* Li8Ba2Bi3Sb (Pm): DFT-PBEsol mass per unit volume 5.140 g/cm3, mean nearest-neighbour distance 2.918 Å, cell parameter a 8.309 Å, cell parameter along the b axis 4.799 Å, cell length c 9.171 Å, angle β between the conventional lattice vectors a and c 107.6 °
* CoNi5Pt (R3m): PET-OMat-S (machine-learned potential) C44 78.15 GPa, VRH Poisson's ratio 0.303, longitudinal wave velocity of the polycrystalline aggregate 5.495 km/s, transverse wave speed c_T in a polycrystalline solid 2.922 km/s, Debye temperature Θ_D from the average sound velocity 427.8 K
* Co2Fe3NiPt4 (Pmm2): DFT-PBEsol average volume per atom 12.8 A^3/atom
* VSnS4 (P21/c), neutral S-on-V antisite, 24-atom cell: DFT-PBEsol mean radial shift ⟨Δr⟩ of the defect's first neighbours (negative if inward) 0.145 Å, largest host-atom relaxation distance 0.978 Å
* ScHfP2 (R-3m), (10-10) surface, 5.3 Å film: DFT-PBEsol surface formation energy 2.17 J/m2
* AlPt2 (I4/mmm): rMS-RPBEl density of states within about 0.4 eV of the Fermi energy 0.360 states/eV per atom
* SiSn (Pmm2), neutral O interstitial, 24-atom cell, Si-rich: r²SCAN+rVV10 ΔE_f -3.54 eV
* MnRh4Ti5 (P4/mmm): MACE-MPA-0 (machine-learned potential) ΔE_f -0.70 eV/atom
* SnGe2Se2Te (Cmc21), (110) surface, 5.7 Å film: TPSS (remark: doubtful: it includes the strain energy of another functional's geometry) surface formation energy 0.06 J/m2
* AlLa2Pd6 (P-3m1), (10-10) face, 19.8 Å slab: HSE12s density of states within about 0.2 eV of the Fermi energy 0.294 states/eV per atom
* AlCe2Ru2 (Cmce), (0 1 0) face, 9.9 Å slab: DFT-PBEsol density of states within about 0.2 eV of the Fermi energy 2.742 states/eV per atom
* In3LaSc2 (P4/mmm), Ti_Sc defect, 1/8 substitution: DFT-PBEsol substitutional energy 0.95 eV
* Co6HfZr2Si6 (I4/mmm), Bi substituting for Si (site 1 of 3), 8.33% Bi: DFT-HSE06 density of states within about 0.4 eV of the Fermi energy 0.299 states/eV per atom
* AsBaCaF, (101) surface slab, thickness: approx. 8 Å, indexing: ordered cell, substitution: Pb for outermost Ca: DFT (LDA) CBM depth below vacuum 3.07 eV
* CoO4V (C2/m), (1 0 0) face, 11.0 Å slab: PET-OMat-S (machine-learned potential) surface formation energy 0.71 J/m2
* Al5Pd (I4/mcm), Sn_Al defect (9-fold site), 1/40 substitution: DFT-r2SCAN density of states within about 0.4 eV of the Fermi energy 0.241 states/eV per atom